CsPd2Te3 in P-3m1 by r²SCAN+rVV10 shifted to the HSE06 gap => refractive index at 589 nm (across c) 4.38, refractive index at 589 nm (along c) 3.29
AgCuCl6 in P-1 by r²SCAN+rVV10 shifted to the HSE06 gap => refractive index at 589 nm (along b) 0.29, refractive index at 589 nm (at 55° from a) 1.73, refractive index at 589 nm (at 31° from c) 2.20
Rb2ZrS4 in Pbca by r²SCAN+rVV10 shifted to the HSE06 gap => refractive index at 589 nm (along a) 2.47, refractive index at 589 nm (along b) 2.32, refractive index at 589 nm (along c) 2.24
AgCoCl3 in C2/c by r²SCAN+U+rVV10 shifted to the HSE06 gap => refractive index at 589 nm (at 17° from c) 1.90, refractive index at 589 nm (along b) 1.91, refractive index at 589 nm (at 30° from a) 1.94
Be2InO2(PO4) in C2/c by r²SCAN shifted to the HSE06 gap => refractive index at 589 nm (along a) 1.66, refractive index at 589 nm (along b) 1.67, refractive index at 589 nm (perpendicular to the ab plane) 1.72
KMgAuSe2 in Cmme by r²SCAN+rVV10 shifted to the HSE06 gap => refractive index at 589 nm (along a) 2.43, refractive index at 589 nm (along b) 2.45, refractive index at 589 nm (along c) 2.47
CsNaTiS3 in C2/c by r²SCAN+rVV10 shifted to the HSE06 gap => refractive index at 589 nm (along a) 2.37, refractive index at 589 nm (along b) 2.44, refractive index at 589 nm (perpendicular to the ab plane) 2.79
AgCuAs2O6 in C2/c by r²SCAN shifted to the HSE06 gap => refractive index at 589 nm (at 13° from c) 1.95, refractive index at 589 nm (along b) 2.03, refractive index at 589 nm (at 30° from a) 2.20
SmMoO4 in C2/c by r²SCAN+U shifted to the HSE06 gap => refractive index at 589 nm (nearly perpendicular to the bc plane) 2.30, refractive index at 589 nm (at 9° from b) 2.32, refractive index at 589 nm (along c) 2.45
C21H12 in R3c by r²SCAN+rVV10 shifted to the HSE06 gap => refractive index at 589 nm (across c) 2.31, refractive index at 589 nm (along c) 1.75
Ag2GeF8 in C2/m by r²SCAN+rVV10 shifted to the HSE06 gap => refractive index at 589 nm (along b) 1.77, refractive index at 589 nm (at 41° from a) 1.88, refractive index at 589 nm (at 33° from c) 2.09
perovskite lanthanum titanium trioxide in Pnma by r²SCAN+U shifted to the HSE06 gap => refractive index at 589 nm (along a) 2.87, refractive index at 589 nm (along b) 2.45, refractive index at 589 nm (along c) 2.76
Ag2(NO3)Br in Pnma by r²SCAN shifted to the HSE06 gap => refractive index at 589 nm (along a) 2.01, refractive index at 589 nm (along b) 2.14, refractive index at 589 nm (along c) 1.98
NH4YbP2O7 in P21/c by r²SCAN shifted to the HSE06 gap => refractive index at 589 nm (at 22° from a) 1.51, refractive index at 589 nm (along b) 1.52, refractive index at 589 nm (at 36° from c) 1.53
Pb4GeS5 in I4 by r²SCAN shifted to the HSE06 gap + SOC => refractive index at 589 nm (across c) 4.56, refractive index at 589 nm (along c) 4.24
Rb4TlLa3S8 in R-3m by r²SCAN+rVV10 shifted to the HSE06 gap => refractive index at 589 nm (across c) 2.50, refractive index at 589 nm (along c) 2.33